formula, symmetry, case, method, theoretical energy band gap [eV]
BiSb3Se6, -, "2D slab, ε_biax = +1.5% in plane", PBEsol, 0.4
Sn2ZnCdSb4, "Aem2, No. 39", -, HSE06, 0.0